GGA-PBEsol gives a 6-atom Au cluster on bare TiN(111), ending in Ti (lowest form found, unreacted with the surface) (remark: the same calculation in r2SCAN+rVV10 missed its lab check; a larger cell may hold a lower, longer shape; the program warned about an electronic state; the slab's magnetism may be an artefact) a binding energy per atom against isolated adatoms (positive if bound) of 0.10 eV.

HSE06+D3(BJ)//r2SCAN+rVV10 predicts that Ir_2 supported on non-terminated Si(100) with a p(2×2) buckled-dimer structure (minimum-energy geometry found, adsorbate–surface reaction allowed) (remark: the same calculation in r2SCAN+rVV10 missed its lab check; an atom lies within the surface; may include a change of the surface itself; it reacts with the surface, and a lower structure may well be missing; the program warned about an electronic state) has a binding energy per atom against isolated adatoms (positive if bound) of 0.47 eV.